Simulation summary

## ordered Ga₀.₈₇₅Al₀.₁₂₅As in Pm, N incorporated on the As sublattice (N_As) (site 1 of 6), 1 in 16
LDA results
calculated energy gap between occupied and unoccupied states: 0.000 eV